Calculated properties

We ran HSE06 on interstitial O near the interface of amorphous SiO2 on amorphous InGaZnO4 (4.7 Å into the amorphous InGaZnO4 from interface 1, bonded to 1 In + 1 O + 1 Zn at charge +2, bonded to 1 Ga + 1 In + 1 Zn at charge -2) (remark: one site in one model; not converged with the cell's size; its depth differs with its charge; this method missed its lab check) and found that its Et − Ev (+2/+1), a-InGaZnO₄ is 1.06 eV, its separation between the amorphous InGaZnO₄ conduction-band edge and the +2/+1 trap level, EC − Et is 1.56 eV, its Et − Ev (+2/+1), a-SiO₂ is 1.43 eV, its separation between the amorphous SiO₂ conduction-band edge and the +2/+1 trap level, EC − Et is 6.05 eV, its Et − Ev (+1/0), a-InGaZnO₄ is 1.28 eV and its separation between the amorphous InGaZnO₄ conduction-band edge and the +1/0 trap level, EC − Et is 1.35 eV.